When an interstitial F solute at the [001] Σ5 (210) symmetric tilt grain boundary in L1₂-structured Al₃Sc (1.12 nm² per solute atom) is calculated with RPBE (remark: not checked against measurements), the change in Griffith work of interfacial separation per solute atom (Rice-Wang, negative if embrittling), solute at the energetically preferred site on either fracture surface is -1.57 eV. When EtCp adsorbed on Ir(211) is calculated with optB88-vdW//rev-vdW-DF2 (remark: the same calculation in rev-vdW-DF2 missed its lab check), the formation energy ΔEf with respect to gaseous CH₄ and H₂ is 4.16 eV. We ran DFT (r2SCAN) on the complex formed by a silicon dopant on a zinc site and a magnesium dopant on a zinc site in ZnO (in the q = +2 charge state) (remark: such values missed their lab check) and found that its initial-state shift in O 1s core-electron binding energy (ΔCEBE) from its perfect-crystal value, for a single atom 1.0 Å from the defect center is 1.65 eV, its initial-state shift in O 1s core-electron binding energy (ΔCEBE) from its perfect-crystal value, for a single atom 1.9 Å from the defect center is 1.70 eV, its average change in oxygen 1s binding energy from its perfect-crystal value for 2 atoms 2.5 Å from the defect center (initial-state approximation) is 0.52 eV, its average change in oxygen 1s binding energy from its perfect-crystal value for 2 atoms 2.9 Å from the defect center (initial-state approximation) is 1.69 eV and its initial-state shift in O 1s core-electron binding energy (ΔCEBE) from its perfect-crystal value, for a single atom 3.4 Å from the defect center is 0.45 eV. When the reaction [S]* + Ru(EtCp)2 → EtCp* + [S]Ru(EtCp) (Ru(EtCp)2 = bis(ethylcyclopentadienyl)ruthenium) at a full inhibitor layer of benzenethiol (bound by PhSH → C6H5* + S* + ½ H2; 1.9 per nm²) on clean (0001) facet of Ru (supercell area 1.57 nm², p_gas = 10 Pa) is calculated with transition-state theory on r2SCAN+rVV10 (remark: not checked against measurements; from a constrained structure, not a true saddle; the separated products may be too high; with estimated vibrations), the base-10 logarithm of the per-site net rate in s⁻¹ at 150 °C, assuming no competing reactions is -54.3, the base-10 logarithm of the per-site net rate in s⁻¹ at 250 °C, assuming no competing reactions is -43.3 and the base-10 logarithm of the per-site net rate in s⁻¹ at 350 °C, assuming no competing reactions is -35.9. When halite-structured AlN with a cation-site Hf occupancy of 8.33% and an anion-site C occupancy of 8.33% (fully relaxed, single Al₄₄Hf₄C₄N₄₄ SQS) is calculated with r2SCAN+rVV10, the effective number of nearest neighbors of Al is 5.9, the average bond distance of Al to its bonded neighbors is 2.042 angstrom, the effective number of nearest neighbors of Hf is 6.0, the average bond distance of Hf to its bonded neighbors is 2.154 angstrom, the effective number of nearest neighbors of N is 5.9 and the average bond distance of N to its bonded neighbors is 2.047 angstrom. When rutile-type TiO₂ ((111) film at -3% biaxial strain, space group Cm, the ideal rutile cell's axes a ≤ b) is calculated with DFT (PBEsol) (remark: not checked against measurements), the unit cell parameter a is 4.499 angstrom, the b-axis lattice constant is 4.499 angstrom, the length of lattice vector c is 2.954 angstrom, the unit-cell volume per formula unit (V/Z) is 29.85 Å3 and the max. cell-angle deviation from 90° is 2.1 deg. When the gas-phase reaction SiMe(OMe)3 → Si(OMe)3 + Me is calculated with a collision-limit estimate on CCSD(T)//PBE0-D3(BJ) (remark: not checked against measurements), the log10 of an upper bound on the high-pressure rate constant in s⁻¹ at 200 °C is -26.5, the log10 of an upper bound on the high-pressure rate constant in s⁻¹ at 300 °C is -18.7 and the log10 of an upper bound on the high-pressure rate constant in s⁻¹ at 400 °C is -13.3. We ran r2SCAN ΔSCF on r2SCAN+rVV10 geometries on a Hf atom (in HfI3; bonded to 3 I, and to Cl of the surface) of reacted HfI4 (split into ClHfI3 (with Cl from the slab, with no bond to the surface) and I (on Si)) on Cl/Si(100)-(2×1) (1 ML, one Cl per dimer atom) (0.85 nm⁻² coverage) (remark: not checked against measurements; other products may be lower; less sure for a transition metal in a compound) and found that its XPS chemical shift of Hf 4f7/2 vs. Hf bonded to 4 I in HfI₄(g) is -0.74 eV, its initial-state component of the Hf 4f7/2 binding energy shift with respect to Hf coordinated by 4 I atoms in gaseous HfI₄ is 0.06 eV and its Hf 4f7/2 BE shift due to final-state effects, referenced to Hf with 4 bonded I neighbors in HfI₄ vapor is -0.80 eV. We ran r2SCAN+rVV10 on tetragonal (P4mm) BaTiO₃(001) sandwiched between short-circuited Ir(001) electrodes (16 cation planes thick, ending in TiO2 below and BaO above, fcc Ir strained to fit the film, abrupt single-domain model, polarized toward the top interface, at the interface that the polarization points away from) (remark: not checked against measurements) and found that its interlayer spacing between the last cation layer of the film and the first electrode layer is 2.11 angstrom, its intralayer buckling of the electrode's 1st layer is 0.00 angstrom, its net Bader charge on the half of the electrode adjacent to the interface is 1.00 e/nm², its mean O Bader charge (outermost O sites of the film) is -1.14 e and its max. height of film O above the film's terminating cation layer is 0.06 angstrom. We ran PBE0-D3(BJ) on the gas-phase reaction AlCpCl2 → AlCl2 + Cp (remark: not checked against measurements) and found that its DH_298 (bond dissociation enthalpy) is 331.5 kJ mol⁻¹ and its reaction entropy change at 298 K, 1 bar is 188 J/(mol K). We ran harmonic transition-state theory on rev-vdW-DF2 on the reaction MoO(OH)* → MoO* + OH* on Mo(110) (remark: this method missed its lab check on barriers) and found that its log10 of the forward rate constant in s⁻¹ at 200 °C is 7.7, its log10 of the forward rate constant in s⁻¹ at 300 °C is 8.6, its log10 of the forward rate constant in s⁻¹ at 400 °C is 9.3 and its log₁₀(k_−1/s⁻¹), reverse step, per site with θ = 1 for each reacting adsorbate, T = 300 °C is 10.1. We ran ωB97M-V//ωB97X-D3(BJ) on the reactant complex of the gas-phase reaction Hf(CH3O)3Cp + Si(OH)2(OSiH3)2 → Hf(OSi(OH)(OSiH3)2)(CH3O)3 + CpH (singlet; second reactant: a molecular model of a geminal silanol; surface modeled: silica) (remark: not checked against measurements) and found that its enthalpy relative to the separated reactants at 298 K is -68.3 kJ mol⁻¹. When the complex formed by a boron dopant on a carbon site and a boron dopant on a carbon site in 4H-SiC (most stable geometry for each charge state) is calculated with hybrid DFT (HSE06) (remark: not checked against measurements), the Fermi level above EV at which the stable charge state changes between +1 and 0, for a hydrostatic volume change of -1.5% is 0.107 eV, the Fermi level above EV at which the stable charge state changes between +1 and 0, for a hydrostatic volume change of +1.5% is 0.106 eV, the defect level E(+1/0) − Ev, (001) biaxial strain of -2% is 0.118 eV and the (+1/0) charge transition level above the VBM at +1% strain under uniaxial stress along [100], most favorable defect orientation is 0.030 eV. We ran DFT (r2SCAN) on wurtzite AlN with Zn on 8.33% of the cation sites and Hf on 8.33% of the cation sites ((0001) film at -3% biaxial strain, one quasi-random Al40Zn4Hf4N48 cell, single domain) (remark: not checked against measurements) and found that its stiffness tensor element c11 is 407 GPa, its stiffness tensor element c12 is 180 GPa, its stiffness tensor element c13 is 122 GPa, its stiffness tensor element c33 is 400 GPa and its stiffness tensor element c44 is 91 GPa. When R3m InGaZnO₄ with Ta substituted for 6.25% of the In atoms (7.7×10²⁰ cm⁻³) (crystalline, Ga and Zn in distinct layers, ordered neutral dopants, lattice constants fixed at pristine r2SCAN values, SOC neglected) is calculated with DFT (r2SCAN) (remark: not checked against measurements), the mean energy of the second-lowest Ta d level in the conduction band (above the valence band edge) is 3.60 eV, the bottom of the second-lowest Ta d level in the conduction band (above the valence band edge) is 3.47 eV, the top of the second-lowest Ta d level in the conduction band (above the valence band edge) is 3.83 eV, the filling of the second-lowest Ta d level in the conduction band is 0.0 % and the share on Ta of the second-lowest Ta d level in the conduction band is 57 %. When a molybdenum dopant on an indium site in ordered In₀.₇₅Al₀.₂₅As (P-43m, #215) (chemically ordered alloy) is calculated with DD-RSH-CAM, the highest stable charge state is 1 e and the lowest stable charge state is 0.00 e.